Calculated properties

Formula & Symmetry & System & Theory & Remark & Result \\
\hline
Ag$_{2}$CdSiSeS$_{3}$ & #8 & n-type conduction & HSE06 + spin-orbit coupling & - & S (900 K, doping 1e+18 cm⁻³) -439 μV/K; S (900 K, doping 1e+19 cm⁻³) -246 μV/K; S (900 K, doping 1e+20 cm⁻³) -92 μV/K \\
Ca$_{4}$SnSe$_{5}$ & #12 & hole carriers & r²SCAN + spin-orbit coupling & - & S (900 K, doping 1e+18 cm⁻³) 730 μV/K; S (900 K, doping 1e+19 cm⁻³) 532 μV/K; S (900 K, doping 1e+20 cm⁻³) 334 μV/K; S (900 K, doping 1e+21 cm⁻³) 138 μV/K \\
SrZnHf$_{2}$N$_{4}$ & #63 & hole carriers & r²SCAN + spin-orbit coupling & The undoped crystal's own electrons and holes change the coefficient by 10 μV/K or more up to 10¹⁸ per cm³ at 900 K, and the second set's often at heavier doping and lower temperature too. Those values hang on the gap, and on giving electrons and holes the same relaxation time. r2SCAN usually makes a gap too narrow. HSE06 gives these bands a gap of 1.57 eV & S (900 K, doping 1e+18 cm⁻³) 468 μV/K; S (900 K, doping 1e+19 cm⁻³) 553 μV/K; S (900 K, doping 1e+20 cm⁻³) 362 μV/K; S (900 K, doping 1e+21 cm⁻³) 180 μV/K \\
SiP & #166 & n-type conduction & HSE06 + spin-orbit coupling & - & S (900 K, doping 1e+18 cm⁻³) -696 μV/K; S (900 K, doping 1e+19 cm⁻³) -525 μV/K; S (900 K, doping 1e+20 cm⁻³) -330 μV/K; S (900 K, doping 1e+21 cm⁻³) -153 μV/K \\
Hf$_{2}$ZrNi$_{4}$Bi$_{2}$Sb$_{2}$ & #121 & n-type conduction & r²SCAN + spin-orbit coupling & The undoped crystal's own electrons and holes change the coefficient by 10 μV/K or more up to 10¹⁸ per cm³ at 600 K and up to 10¹⁹ at 900 K, and the second set's often at heavier doping and lower temperature too. Those values hang on the gap, and on giving electrons and holes the same relaxation time. HSE06 gives these bands a gap of 0.61 eV & S (900 K, doping 1e+18 cm⁻³) -88 μV/K; S (900 K, doping 1e+19 cm⁻³) -313 μV/K; S (900 K, doping 1e+20 cm⁻³) -327 μV/K; S (900 K, doping 1e+21 cm⁻³) -154 μV/K \\
Cu$_2$HgS$_2$SnTe$_2$ & Fmm2, #42 & electron transport & HSE06 + spin-orbit coupling & - & S (900 K, doping 1e+18 cm⁻³) -116 μV/K; S (900 K, doping 1e+19 cm⁻³) -186 μV/K; S (900 K, doping 1e+20 cm⁻³) -120 μV/K \\
RhF$_{3}$ & #167 & hole carriers & r²SCAN + spin-orbit coupling & The undoped crystal's own electrons and holes change the coefficient by 10 μV/K or more up to 10¹⁸ per cm³ at 900 K, and the second set's often at heavier doping and lower temperature too. Those values hang on the gap, and on giving electrons and holes the same relaxation time. r2SCAN usually makes a gap too narrow. HSE06 gives these bands a gap of 3.12 eV & S (900 K, doping 1e+18 cm⁻³) 341 μV/K; S (900 K, doping 1e+19 cm⁻³) 660 μV/K; S (900 K, doping 1e+20 cm⁻³) 472 μV/K; S (900 K, doping 1e+21 cm⁻³) 277 μV/K \\
CaCuScTe$_{3}$ & #11 & n-type conduction & HSE06 + spin-orbit coupling & - & S (900 K, doping 1e+18 cm⁻³) -258 μV/K; S (900 K, doping 1e+19 cm⁻³) -362 μV/K; S (900 K, doping 1e+20 cm⁻³) -177 μV/K; S (900 K, doping 1e+21 cm⁻³) -56 μV/K \\
CuIrSiS$_{4}$ & #74 & n-type conduction & HSE06 + spin-orbit coupling & - & S (900 K, doping 1e+18 cm⁻³) -567 μV/K; S (900 K, doping 1e+19 cm⁻³) -371 μV/K; S (900 K, doping 1e+20 cm⁻³) -195 μV/K; S (900 K, doping 1e+21 cm⁻³) -109 μV/K \\
SrScO(AsO$_{4}$) & #15 & n-type conduction & r²SCAN + spin-orbit coupling & - & S (900 K, doping 1e+18 cm⁻³) -554 μV/K; S (900 K, doping 1e+19 cm⁻³) -357 μV/K; S (900 K, doping 1e+20 cm⁻³) -173 μV/K \\
YCuOSe & P4/nmm & holes & HSE06 + spin-orbit coupling & - & S (900 K, doping 1e+18 cm⁻³) 716 μV/K; S (900 K, doping 1e+19 cm⁻³) 518 μV/K; S (900 K, doping 1e+20 cm⁻³) 323 μV/K; S (900 K, doping 1e+21 cm⁻³) 147 μV/K \\
Zn$_{4}$B$_{6}$O$_{12}$Se & #217 & n-type conduction & r²SCAN + spin-orbit coupling & - & S (900 K, doping 1e+18 cm⁻³) -544 μV/K; S (900 K, doping 1e+19 cm⁻³) -347 μV/K; S (900 K, doping 1e+20 cm⁻³) -164 μV/K \\